First-principles data

Formula  Space group  System  Method  Shortest bond length of Sc at the dislocation core [Å]  Löwdin atomic charge of Sc at the dislocation core [e]  Distance r from the core center, most stable site [Å]  Excess Voronoi volume of the lowest-energy site, evaluated in the undecorated dislocation core [%]
Nb  Im-3m, cubic  scandium replacing niobium at the pure screw (1/2)⟨111⟩ dislocation, b = 1/2⟨111⟩, line direction ⟨111⟩, defect spacing of 8.5 Å along the line  PBEsol  2.81  0.28  1.3  2.8